Computed values

Formula & Symmetry & Case & Functional & Remark & Result \\
\hline
uncovered (111) face of rhodium & - & C atom (bonded to 3 H and C; one of 2 alike) of intact adsorbed acetone, surface concentration Γ = 1.01 nm⁻² & r2SCAN ΔSCF on r2SCAN+rVV10 geometries & - & C 1s binding energy (referenced to the Fermi level, calibrated to one measured line) 283.92 eV \\
SiC* dissociation to C* and Si* on the Al/Ni termination of NiAl(110) & - & - & r2SCAN+rVV10//rev-vdW-DF2 & not checked against measurements & reaction energy at infinite separation of the adsorbed species -0.15 eV \\
monoclinic hafnium(IV) oxide & P21/c, monoclinic & V_O–F_O, O sites: CN = 4 to Hf, d_avg = 2.20 Å, and CN = 3 to Hf, d_avg = 2.08 Å, M = 0 μB (q = -1), 1 μB (q = -2) & DFT-HSE06 & - & mass-weighted lattice relaxation ΔQ between the -1 and -2 charge states 2.50 amu^½ Å; largest atomic displacement between the -1 and -2 charge states 0.17 angstrom \\
the gas-phase reaction Si(CH3)3(OCH3) + Si(NH2)4 → Si(CH3)3(NH2) + Si(NH2)3(OCH3) & - & second reactant: a molecular model of an amino group; surface modeled: silicon nitride & ωB97X-D3(BJ) & - & reaction entropy ΔSr (298 K, 1 bar) 28.7 J/(mol K); zero-point energy correction to the reaction enthalpy -2.9 kJ mol⁻¹ \\
amorphous SiO2 slab bearing 4.1 surface Si-CH3 groups per nm² & - & reaction RuO4 → RuO4* (with its Ru=O added across a bond of the surface's Si, which opens), simulation cell cross-section 1.45 nm² & r2SCAN+rVV10 & this method missed its lab check on barriers; may include the release of crowding strain; one patch of a glass that a learned potential made; the slab may have a lower form & TS energy relative to separated reactants 1.31 eV \\
AlP & F-43m & Lomer edge dislocation, Burgers vector 1/2⟨110⟩, line along ⟨110⟩, glide plane (001), core structure: 5/7 ring, dipole array with cores 19 Å apart & DFT-r2SCAN & not checked against measurements; the crystal between the cell's cores is strongly sheared & smallest Al-P bond distance at the Al core 2.28 angstrom; max. Al-P bond length, Al core 2.61 angstrom; homonuclear Al-Al bond length, Al core 2.54 angstrom \\
reaction H2* → 2 H* on Al-terminated θ-CuAl2(001) precovered with 2.7 (Cp) per nm² & - & cell cross-section 1.83 nm^2 & rev-vdW-DF2 & this method missed its lab check on clean surfaces' barriers & reaction barrier measured from the adsorbed reactant 1.06 eV; Ea of the reverse step, with the products adsorbed apart as the reference 1.04 eV; ETS relative to the gas-phase reactant 0.98 eV \\
diamond cubic elemental silicon & - & In_Si–B_Si, charge -1, spin 1/2, about C3v symmetry, nucleus: Si with 3 Si at 2.32 to 2.35 Å and 1 In at 2.56 Å, 4.19 Å from the atom with the most spin, mean of 3 alike & DFT-HSE06 & the isotropic part lacks core polarization & A_iso(²⁹Si) -2.84 MHz; silicon-29 dipolar hyperfine coupling constant (A∥ − A_iso)/2 -3.04 MHz \\